First-principles data

SrAgGe3 [I4mm] by PET-OMat-S (machine-learned potential) => G_H 17.11 GPa, E_Hill 46.76 GPa, elastic constant C11 70.67 GPa, elastic constant C12 54.30 GPa, elastic constant C13 47.29 GPa, elastic constant C33 85.53 GPa
Zn₄Ba₃Ge₂ [C2/m, no. 12] by PET-MAD-S 1.6 (machine-learned potential) => G_H 22.98 GPa, E_Hill 57.42 GPa, Poisson's ratio from the Hill-averaged bulk and shear moduli 0.249, aggregate compressional wave velocity V_P 3.557 km/s, shear sound speed (polycrystalline) 2.056 km/s, Debye temperature from elastic constants 224.3 K
GaAl₂Fe₆B₆ [C2/m, no. 12] by MACE-MPA-0 (machine-learned potential) => G_H 139.8 GPa, E_Hill 342.2 GPa, ω_max(Γ) of the simulation cell 871.1 1/cm, formation energy referenced to the Cmmm phases of Fe₂AlB₂ and Fe₂GaB₂ 5.477 meV per atom, Poisson's ratio from the Hill-averaged bulk and shear moduli 0.224, aggregate compressional wave velocity V_P 7.708 km/s
LaYMg4Cd2 [P4/mmm] by SevenNet-0 (machine-learned potential) => G_H 10.66 GPa, E_Hill 29.73 GPa, elastic constant C11 65.62 GPa, elastic constant C12 33.01 GPa, elastic constant C13 43.58 GPa, elastic constant C33 54.42 GPa
Ag₆La₅Sr [Cmmm, no. 65] by MACE-MPA-0 (machine-learned potential) => G_H 17.13 GPa, E_Hill 45.53 GPa, Poisson's ratio from the Hill-averaged bulk and shear moduli 0.329, aggregate compressional wave velocity V_P 3.105 km/s, shear sound speed (polycrystalline) 1.568 km/s, Debye temperature from elastic constants 171.6 K
CuAgF₆ [R3̄, no. 148] by SevenNet-0 (machine-learned potential) => G_H 13.22 GPa, E_Hill 32.46 GPa, elastic constant C11 30.97 GPa, elastic constant C12 5.62 GPa, elastic constant C13 17.46 GPa, elastic constant C33 50.10 GPa
In₂MgP₂ [P6₃/mmc, no. 194] by MACE-MPA-0 (machine-learned potential) => G_H 25.85 GPa, E_Hill 67.50 GPa, elastic constant C11 92.48 GPa, elastic constant C12 36.72 GPa, elastic constant C13 36.97 GPa, elastic constant C33 117.0 GPa
Ni₈TiZr₃ [Immm, no. 71] by PET-OMat-S (machine-learned potential) => G_H 39.09 GPa, E_Hill 107.9 GPa, ω_max(Γ) of the simulation cell 247.9 1/cm, Poisson's ratio from the Hill-averaged bulk and shear moduli 0.380, aggregate compressional wave velocity V_P 5.068 km/s, shear sound speed (polycrystalline) 2.233 km/s
Cd₄MgSe₅ [I4̄, no. 82] by PET-OMat-S (machine-learned potential) => G_H 15.82 GPa, E_Hill 42.46 GPa, elastic constant C11 61.85 GPa, elastic constant C12 33.79 GPa, elastic constant C13 38.39 GPa, elastic constant C33 57.23 GPa
RuIr3Co [C2/m] by SevenNet-0 (machine-learned potential) => G_H 69.79 GPa, E_Hill 195.4 GPa, Poisson's ratio from the Hill-averaged bulk and shear moduli 0.400, aggregate compressional wave velocity V_P 4.840 km/s, shear sound speed (polycrystalline) 1.978 km/s, Debye temperature from elastic constants 278.5 K
IrHf₂ [I4/mmm, no. 139] by MACE-MPA-0 (machine-learned potential) => G_H 64.78 GPa, E_Hill 174.1 GPa, elastic constant C11 250.1 GPa, elastic constant C12 141.4 GPa, elastic constant C13 150.7 GPa, elastic constant C33 300.1 GPa
In₃Al₅Hg₂Sb₈Te₂ [Pm, no. 6] by PET-OMAD-S (machine-learned potential) => G_H 21.40 GPa, E_Hill 55.39 GPa, ω_max(Γ) of the simulation cell 306.9 1/cm, formation energy referenced to the R3m phases of HgIn₄Sb₄Te and HgAl₄Sb₄Te 5.414 meV per atom, Poisson's ratio from the Hill-averaged bulk and shear moduli 0.294, aggregate compressional wave velocity V_P 3.642 km/s
Al₄InP₃As₂ [Imm2, no. 44] by PET-MAD-S 1.6 (machine-learned potential) => G_H 39.95 GPa, E_Hill 100.9 GPa, Poisson's ratio from the Hill-averaged bulk and shear moduli 0.263, Vickers hardness H_V from an empirical formula 6.032 GPa, aggregate compressional wave velocity V_P 6.005 km/s, shear sound speed (polycrystalline) 3.405 km/s
Pb₂NaRbSb₂ [Cm, no. 8] by DFT-r2SCAN => G_H 11.48 GPa, E_Hill 29.18 GPa, Poisson's ratio from the Hill-averaged bulk and shear moduli 0.270, aggregate compressional wave velocity V_P 2.514 km/s, shear sound speed (polycrystalline) 1.411 km/s, Debye temperature from elastic constants 140.6 K
AgIBr₂ [C2/m, no. 12] by DFT-PBEsol => G_H 6.20 GPa, E_Hill 17.09 GPa, Poisson's ratio from the Hill-averaged bulk and shear moduli 0.378, aggregate compressional wave velocity V_P 2.403 km/s, shear sound speed (polycrystalline) 1.064 km/s
Hf4O2N3 [Cm] by MACE-MPA-0 (machine-learned potential) => G_H 89.50 GPa, E_Hill 226.8 GPa, ω_max(Γ) of the simulation cell 479.6 1/cm, formation energy referenced to the I4/m phases of Hf₄O₅ and Hf₄N₅ -81.33 meV per atom, Poisson's ratio from the Hill-averaged bulk and shear moduli 0.267, aggregate compressional wave velocity V_P 4.936 km/s